Calculated properties

Crystal; Symmetry; System; Functional; Result
Y2AuZn; Fm-3m; -; PET-MAD-S 1.6 (machine-learned potential); incompressibility 74 GPa
Ni2Se; Cmcm; uniaxial strain ε = +2% along [001]; r2SCAN+rVV10; "a-axis length 3.519 Å; b-axis length 14.33 Å; c 3.653 Å; ρ 7.082 g/cc; avg. NN distance r_NN 2.287 Å; shortest Ni–neighbor distance in the first coordination shell 2.274 Å"
CrB-type NbB; Cmcm; +1.5% biaxial strain in the (001) plane; PBEsol; "reflectance (589 nm) 52.07 %; n(589 nm) 3.224; extinction coefficient κ (λ = 589 nm) 3.011; n(193 nm) 1.913; extinction coefficient κ (λ = 193 nm) 2.455"
CuIr7; Fm-3m; (001) in-plane biaxial strain of -2%; r2SCAN; V/N 13.7 Å³/atom